Simulation summary

## 4H-SiC [P63mc], S_C center, 4H polytype, charge +1, spin 1/2, on the hexagonal site of C, about Cs symmetry, nucleus: C with 4 Si at 1.88 to 1.90 Å, 4.46 Å from the atom with the most spin, mean of 3 alike
hybrid DFT (HSE06) results
isotropic ¹³C hyperfine coupling a: 23.7 MHz
axial ¹³C hyperfine coupling b (A∥ = a + 2b): 0.93 MHz
net spin on the atom (in its Voronoi cell): 0.012 electrons
net s spin on the atom (in its PAW sphere): 0.003 electrons
net p spin on the atom (in its PAW sphere): 0.005 electrons

## C [Fd-3m], Sn on C's site next to a vacancy of C, charge -1, spin 1/2, about C2h symmetry, nucleus: C with 3 C at 1.51 to 1.52 Å and 1 Sn at 2.09 Å, with the most spin, mean of 4 alike
r2SCAN on HSE06 geometries results
remark: in a test radical the isotropic part was over 25% off the all-electron value
isotropic ¹³C hyperfine coupling a: 71.2 MHz
axial ¹³C hyperfine coupling b (A∥ = a + 2b): 22.5 MHz